Simulation summary

[r²SCAN with HSE06 band edges] TiSi2 on AlN(000-1) (remark: this method failed its lab check): electron barrier = 2.08 eV, hole barrier = 3.53 eV
[r²SCAN with hybrid band edges] a-BO0.6N0.6/single-layer WS2 insulator-semiconductor interface (remark: a learned potential made the glass; this method failed its lab check): electron barrier = 2.355 eV, hole barrier = 2.454 eV
[r²SCAN with HSE06 band edges] Bi on F-terminated diamond(110) (remark: this method failed its lab check): electron barrier = 0.79 eV, hole barrier = 4.51 eV
[r²SCAN with HSE06 band edges] NbSi2 on GaSb(110) (remark: this method failed a lab check: a barrier's change between two contacts on one III–V crystal; this method failed a lab check: a barrier's change between two nitrides or other such compounds on Si or Ge): electron barrier = 0.42 eV, hole barrier = 0.12 eV
[r²SCAN with HSE06 band edges] TiAl3 on ZnO(10-10) (remark: this method failed its lab check): electron barrier = -0.08 eV, hole barrier = 2.58 eV
[r²SCAN+rVV10 with HSE06 band edges] cubic FeNi3(100) on top of cubic LiCl(100) (remark: this method failed a lab check: a barrier's change between two metals on one substrate): electron barrier = 3.49 eV, hole barrier = 4.40 eV
[r²SCAN+rVV10 with HSE06 band edges] cubic Ir(111) on top of hexagonal CdS(10-10) (remark: this method failed a lab check: a barrier's change between two metals on one substrate): electron barrier = 0.29 eV, hole barrier = 1.90 eV
[r²SCAN with hybrid band edges] a-B0.7Sr0.3O1.35/GaN insulator-semiconductor interface (remark: a learned potential made the glass; this method failed a lab check: barrier for electrons): electron barrier = 3.014 eV
[r²SCAN with HSE06 band edges] Ni3Sb on ZnTe(001) (remark: this method failed its lab check): electron barrier = 1.20 eV, hole barrier = 0.76 eV
[r²SCAN+rVV10 with HSE06 band edges] Na(110) on LiYF4(112) (scheelite structure): electron barrier = 2.07 eV
[r²SCAN] As in place of Si at the interface of MoSi2(001) on Si(110), 1.59×10¹⁴ per cm² (remark: a nearly equal site gives another shift; an idealized interface; this method failed its lab check): electron barrier = 0.19 eV, hole barrier = 0.59 eV
[r²SCAN+rVV10 with HSE06 band edges] CsCl-type ThTe(100) on top of tetragonal RbN3(001) (remark: this method failed a lab check: a barrier's change between two metals on one substrate): electron barrier = 1.75 eV, hole barrier = 3.81 eV
[r²SCAN+rVV10 with HSE06 band edges] P4/mmm Ba2Nb5O9(001) on R-3m RbTmS2(0001) (remark: this method failed a lab check: a barrier's change between two metals on one substrate; 4f levels left out): electron barrier = 2.95 eV, hole barrier = 0.23 eV
[r²SCAN with HSE06 band edges] AuPb3 on β-Ga2O3(100) (remark: this method failed its lab check): electron barrier = 0.36 eV, hole barrier = 3.82 eV
[r²SCAN with HSE06 band edges] ErH2 on β-Ga2O3(100) (remark: this method failed its lab check; 4f levels left out): electron barrier = 0.02 eV, hole barrier = 4.17 eV
[r²SCAN with HSE06 band edges] CoSi on N-terminated diamond(100) (remark: this method failed its lab check): electron barrier = 3.06 eV, hole barrier = 2.23 eV
[r²SCAN+rVV10 with HSE06 band edges] Ga(010) on top of KBr(110): electron barrier = 2.44 eV
[r²SCAN with HSE06 band edges] PtTe2 on 6H-SiC(0001) (remark: this method failed its lab check): electron barrier = 0.51 eV, hole barrier = 2.40 eV
[r²SCAN with HSE06 band edges] ZrOs on 6H-SiC(0001) (remark: this method failed its lab check): electron barrier = 1.15 eV, hole barrier = 1.76 eV
[r²SCAN+rVV10 with HSE06 band edges] monolayer GaSe on Sb(01-12) (remark: this method failed a lab check: a barrier's change between two contacts, against spectra): electron barrier = 0.752 eV, hole barrier = 2.236 eV
[r²SCAN+rVV10 with HSE06 band edges] orthorhombic Nb2C(201) on top of orthorhombic Ba3P4(010) (remark: this method failed a lab check: a barrier's change between two metals on one substrate): electron barrier = 0.13 eV, hole barrier = 0.94 eV
[r²SCAN with HSE06 band edges] CoGa on Ga2AsSb(110) (remark: this method failed a lab check: a barrier's change between two contacts on one III–V crystal; this method failed a lab check: a barrier's change between two nitrides or other such compounds on Si or Ge): electron barrier = 0.07 eV, hole barrier = 0.34 eV
[r²SCAN+rVV10 with HSE06 band edges] P42/mnm TaO2(100) on I4/mmm SrO2(001) (remark: this method failed a lab check: a barrier's change between two metals on one substrate): electron barrier = 3.37 eV, hole barrier = 1.33 eV
[r²SCAN with HSE06 band edges] FeAs on O-terminated diamond(111) (remark: this method failed its lab check): electron barrier = 4.11 eV, hole barrier = 1.18 eV
[r²SCAN+rVV10 with HSE06 band edges] Hf(0001) on HfSiO4(100) (zircon structure): electron barrier = 2.23 eV
[r²SCAN with HSE06 band edges] ScRh on c-BN(110) (remark: this method failed its lab check): electron barrier = 2.84 eV, hole barrier = 2.94 eV
[r²SCAN+rVV10 with HSE06 band edges] cubic SrTl(111) on top of rhombohedral Ga2O3(0001) (remark: this method failed a lab check: a barrier's change between two metals on one substrate): electron barrier = 0.69 eV, hole barrier = 3.94 eV
[r²SCAN with HSE06 band edges] ScSn2 on InGaAs2(110) (remark: this method failed its lab check): electron barrier = -0.31 eV, hole barrier = 0.83 eV
[r²SCAN with HSE06 band edges] ScCo2 on 4H-SiC(000-1) (remark: this method failed its lab check): electron barrier = 1.27 eV, hole barrier = 1.86 eV
[r²SCAN with HSE06 band edges] NbIr3 on GaP(001) (remark: this method failed its lab check): electron barrier = 0.87 eV, hole barrier = 1.37 eV
[r²SCAN with HSE06 band edges] TaCo3 on 4H-SiC(0001) (remark: this method failed its lab check): electron barrier = 1.71 eV, hole barrier = 1.43 eV
[r²SCAN with HSE06 band edges] HfPd3 on ZnO(0001) (remark: this method failed its lab check): electron barrier = -0.37 eV, hole barrier = 2.87 eV